Simulation summary

| formula | symmetry | system | theory | remark | result | experiment |
|---|---|---|---|---|---|---|
| (010) O₅Ta₂ surface | Pmmn | thickness t = 6.6 Å | DFT-LDA | - | electron affinity (EA) 4.07 eV | O5Ta2 (phase not stated): electron affinity 3.3 eV |
| (112̄0) Al₂CS surface | R3m | thickness t = 5.1 Å | DFT-LDA | - | E_surf 1.08 J/m2 | - |
| (110) NiSiV surface | F4̄3m | thickness t = 3.8 Å | GGA-PBE | doubtful | mean density of states in a window of roughly ±0.2 eV centred on EF 0.321 states/eV per atom; spin polarization near EF 62.96 % | - |
| (001) FeB-type BMn surface | - | thickness t = 8.2 Å | revPBE | - | magnetic moment 0.79 μ_B/atom | - |
| MgTaNbO6 | P-421m | neutral Mg-on-Ta antisite, 36-atom cell, from the pure elements | GGA-PBE | doubtful: it includes the strain energy of another functional's geometry | energy of formation 8.13 eV | - |
| Ge₂NiPd | Pmn2₁ | - | GGA-PBE | - | ΔEf -0.34 eV/atom | - |
| NbSe₈V₃ | C2/m | - | optB88-vdW | - | magnetic moment 0.33 μ_B/atom | - |
| Ru₂SSb₂Te | P2₁ | - | GGA-PBE | - | wavenumber of the lowest-lying optical phonon at the Brillouin zone centre (negative if imaginary) 84.87 cm^-1 | - |
| PbBi | P4/mmm | (110) surface, 7.5 Å film | GGA-PBE | - | mean nearest-neighbor separation 3.444 Å; separation of the film's two opposite outermost atomic planes 4.847 Å; shortest interatomic contact 3.411 Å | - |
| phenacite-type Ge₃N₄ | - | neutral V_N center (site 1 of 2), N-rich limit, 28-atom supercell | SevenNet-0 (machine-learned potential) | - | energy of formation 2.13 eV | - |
| CoFeNi₈PdPt | Pm | - | PET-OMat-S (machine-learned potential) | - | modulus of rigidity (Hill average) 82.29 GPa; E_VRH 214.7 GPa; max. Γ phonon freq. (computed cell) 271.1 cm^-1; alloy formation enthalpy from the Pm parent compounds Fe₂PtPdNi₈ and Co₂PtPdNi₈ 1.701 meV atom⁻¹; Poisson's ratio νH in the Hill approximation 0.304; vL (polycrystal) 5.297 km/s | - |
| C₃GeSi₃Sn | P3m1 | - | PET-OMat-S (machine-learned potential) | - | K0 130 GPa | - |
| SnSi2Ge3 | Imm2 | (010) surface, 12.1 Å film, hydrogen-capped | GGA-PBEsol | - | ionization potential 4.17 eV | - |
| InGaSe2 | Pm | - | PBE+D3(BJ) | - | hole conductivity effective mass (directional harmonic mean) 0.150 m_e | - |
| Cu₃Se₂ | Cm | Li_Cu center (7-fold site), 1 of 18 replaced | LAK | doubtful: it includes the strain energy of another functional's geometry | substitution energy -1.56 eV | - |
| AlBa₂Sb | - | (010) slab, ca. 10 Å thick, in the ordered crystal's own setting, outermost Sb sites occupied by Bi | GGA-PBEsol | - | mean density of states in a window of roughly ±0.2 eV centred on EF 0.910 states/eV per atom | - |